DFT results

compound; space group; case; method; remark; resonant phonon-scattering frequency [THz]
C; Fd-3m, no. 227; substitutional F atom (F_C), -1 charge state with 2 unpaired e⁻; HSE06 (partly with r2SCAN force constants) + T-matrix; "not checked against measurements; leaves out scattering by the defect's spin or reorientation; from a small supercell, whose images affect the defect strongly"; 7.2
3C-SiC; -; Y atom occupying a Si lattice site (Y_Si), net charge -1 e; HSE06 (partly with r2SCAN force constants) + T-matrix; "not checked against measurements; the defect's scattering is probably a little low; a weak resonance can come from the cell's size; from a small supercell, whose images affect the defect strongly"; 4.1